DFT results

An O atom (bonded to O) of intact adsorbed O3 on fluorinated (-111) face of monoclinic-phase HfO2 carrying 18.3 fluorine atoms per square nanometer (surface concentration Γ = 0.76 nm⁻²) was studied in r²SCAN+rVV10 (remark: the surface is metastable, as it has a lower form), where its internuclear distance of the oxygen-oxygen bond equals 1.24 Å and its perpendicular height above the outermost heavy atom of the adsorbate-free substrate equals 0.9 Å.

Within r²SCAN, a Ge–O defect pair (Ge_{Y}–O_{i}) in cubic yttrium(III) oxide (defect charge +1, C1 point symmetry) is found to have an oxygen–oxygen bond distance in the defect centre of 1.472 Å and a net μ_spin of 0 Bohr magnetons.